Computed values

[r²SCAN] CsIO3 (R3m): non-polar reference's energy above the crystal = 417 meV/atom
[r2SCAN+rVV10] plumboselite (Pb3O5Se) (No. 36): non-polar reference's energy above the crystal = 234 meV/atom
[r2SCAN+rVV10] Ag2GeSe2S (Cmc21): non-polar reference's energy above the crystal = 124 meV/atom
[r2SCAN+rVV10] Ag2GeTe3 (Cmc21): non-polar reference's energy above the crystal = 113 meV/atom